compound; symmetry; case; method; remark; result
CoRu7; Fm-3m; -; WC; -; density of states within about 0.2 eV of the Fermi level 1.007 states/eV per atom
Ga2Sb2Te5Se; #8; -; DFT-LDA; doubtful: it includes the strain energy of another functional's geometry; formation energy -0.17 eV/atom
FeB (iron monoboride); #63; [100], [001] shear strain component = +2.25%; DFT (r2SCAN); -; "mean distance to the nearest neighbour 1.950 Å; shortest distance from Fe to its first shell of neighbours 2.125 Å; longest distance from Fe to its first shell of neighbours 2.186 Å"
BaSrMoWO8; #119; -; LDA+U; -; "elastic constant C44 16.59 GPa; highest zone-centre vibration of the computed cell 950.3 cm⁻¹; energy of mixing from BaSrMo2O8 and BaSrW2O8 in the I-4m2 structure -0.997 meV/atom; Poisson's ratio (Hill average) 0.381; longitudinal speed of sound in a polycrystal 4.295 km/s; transverse speed of sound in a polycrystal 1.885 km/s"
ZrVSi2O7; #5; -; DFT (r2SCAN); -; calculated band gap 1.41 eV
ZnPd2Cu; #225; ε_biax = +1.6% in the (110) plane, all other strains zero; DFT (r2SCAN); -; "mean distance to the nearest neighbour 2.612 Å; shortest distance from Cu to its first shell of neighbours 2.613 Å; longest distance from Cu to its first shell of neighbours 2.639 Å"
TaZr2; I4/mmm; -; optB86b-vdW; doubtful; mean Fermi velocity 2.738 10⁵ m/s
BaGaSi; P-6m2; -; r²SCAN+rVV10; -; density of states within about 0.4 eV of the Fermi level 0.426 states/eV per atom
BaHfBi2; #166; biaxial ε_∥ = +1%, (0001) plane; DFT (PBEsol); -; lowest optical phonon at the zone centre (negative if imaginary) 73.38 cm⁻¹
SnPbSi2O8; Cmmm; on the lattice of SnGeSi2O8; DFT (r2SCAN); -; calculated smallest direct gap 2.953 eV
Ag3Ga; #221; -; PBEsol+SOC; -; "density of states within about 0.2 eV of the Fermi level 0.320 states/eV per atom; mean Fermi velocity 11.00 10⁵ m/s"
Ba2In2AgAuSe2Te4; Amm2; -; PET-OMAD-S (machine-learned potential); -; lowest optical phonon at the zone centre (negative if imaginary) -46.57 cm⁻¹
Nb3FeRh2; #123; -; DFT (PBEsol); without LO-TO splitting; highest zone-center phonon frequency 223 cm-1
Zn7S2Se3Te2; #160; -; PET-OMAD-S (machine-learned potential); -; "shear modulus (Hill average) 27.13 GPa; Young's modulus (Hill average) 70.76 GPa; elastic constant C11 102.6 GPa; elastic constant C12 40.87 GPa; elastic constant C13 35.71 GPa; elastic constant C33 111.8 GPa"
ordered AlP0.2Sb0.8; #160; under 1.5 GPa; DFT (r2SCAN); -; "lowest optical phonon at the zone centre (negative if imaginary) 40.60 cm⁻¹; mean lattice thermal conductivity at 300 K 26.70 W/(m K); lattice thermal conductivity across the c axis at 300 K 29.29 W/(m K); mean lattice thermal conductivity at 300 K with a single isotope of each element 27.21 W/(m K)"
Cs4IF3; #221; -; DFT (r2SCAN); -; hole mass (harmonic mean over directions) 0.793 m_e
TiMoRuPt; #40; -; DFT (PBEsol); -; density of states within about 0.2 eV of the Fermi level 0.976 states/eV per atom
K4GaI5; #79; -; MACE-MPA-0 (machine-learned potential); -; "shear modulus (Hill average) 5.71 GPa; Young's modulus (Hill average) 14.61 GPa; elastic constant C11 22.51 GPa; elastic constant C12 6.54 GPa; elastic constant C13 4.79 GPa; elastic constant C33 21.66 GPa"
ReMoS3Te; #156; under 1.5 GPa; DFT-LDA; -; calculated band gap 0.00 eV
Ti6Nb2CN; #225; -; hybrid DFT (HSE06); -; "density of states within about 0.4 eV of the Fermi level 0.563 states/eV per atom; shear modulus (Hill average) 92.06 GPa; Young's modulus (Hill average) 236.5 GPa; highest zone-centre vibration of the computed cell 618.0 cm⁻¹; energy of mixing from Ti3NbN and Ti3NbC in the Pm-3m structure -10.66 meV/atom; Poisson's ratio (Hill average) 0.285"
TlBiS2 (thallium bismuth disulfide); #160; -; HISS; -; lowest optical phonon at the zone centre (negative if imaginary) 34.06 cm⁻¹
NbPt2S3Se3; #156; -; DFT-LDA; -; density of states within about 0.2 eV of the Fermi level 0.292 states/eV per atom
Ba2Zn; #38; fixed Ba2Au cell; HISS; -; "density of states within about 0.2 eV of the Fermi level 0.850 states/eV per atom; mean Fermi velocity 2.692 10⁵ m/s"
BaSrSb2O4Cl2; #38; -; HISS+SOC; -; lowest optical phonon at the zone centre (negative if imaginary) 89.47 cm⁻¹